tetragonal SrTiO$_{3}$ (P4mm) by DFT-PBE -> calculated smallest direct gap 2.397 eV; vs experiment: SrTiO3 (cubic perovskite): smallest direct gap 3.75 eV (Γ-Γ)
cubic K$_{3}$As (Fm$\bar{3}$m) by GW (G0W0@PBEsol) -> calculated smallest direct gap 1.350 eV
rhombohedral NaLiTaNbO$_{6}$ (R3), ε$_{biax}$ = +3% in the (11$\bar{2}$0) plane by DFT (r2SCAN) -> calculated smallest direct gap 3.437 eV
CuPt-ordered Ga$_{2}$PAs, ε$_{biax}$ = +0.75% in the (11$\bar{2}$0) plane by HSE06@PBE -> calculated smallest direct gap 1.680 eV; vs experiment: GaP0.5As0.5 (alloy, F-43m): smallest direct gap 2.04 eV (polycrystal, 1e+17 carriers per cm³, 300 K, electroreflectance)
monoclinic La$_{2}$ScInO$_{6}$ (P2$_{1}$/c), +1.12% shear deformation between [010] and [001] by PBE0 -> calculated smallest direct gap 5.753 eV
tetragonal Ba$_{2}$MgCl$_{4}$I$_{2}$ (I4/mmm) by HSE06@PBE -> calculated smallest direct gap 4.658 eV
rhombohedral In$_{2}$S$_{3}$ (R$\bar{3}$c) by AM05 -> calculated smallest direct gap 0.755 eV; vs experiment: In2S3 (β, I41/amd): smallest direct gap 2.03 eV (300 K, optical)
Pb2HfSnO6 (Fm-3m), at 4.5 GPa by HSE06@PBE -> calculated smallest direct gap 3.725 eV